Simulation summary

Rh₉Sc₂Y (space group R3̄m, no. 166) by r2SCAN meta-GGA → permittivity at 633 nm (ε1) -11, permittivity at 633 nm (ε2) 28